Simulation summary

| Compound | Symmetry | Case | Theory | Remark | Surface energy [J/m2] |
|---|---|---|---|---|---|
| BaO6SnSrZr | F-43m | (210) surface | r2SCAN+rVV10 | may be polar | 1.76 |
| OsRuV2 | Fm-3m | (221) surface | r²SCAN | - | 2.92 |